DD-RSH-CAM run on tetragonal hafnium oxide, interstitial Fe atom (Fe_i) (remark: a lower state may be missing; less sure for a partly filled d or f shell; this method missed its lab check) finished: transition level ε(+1/0) measured from the VBM = 6.86 eV, transition level ε(+1/0) measured down from the CBM = 0.46 eV